Calculated properties

With DFT (PBEsol), we obtain for lanthanum lithium scandium oxide (LaLi<sub>2</sub>ScO<sub>4</sub>) (space group C2/m, No. 12) (P = 10 GPa) a volume of 10.9 Å³ per atom.
Calculations on Ga1 In3 S2 Te2 (space group P3m1, No. 156) with PBE+D3(BJ) yield a volume of 29.4 Å³ per atom.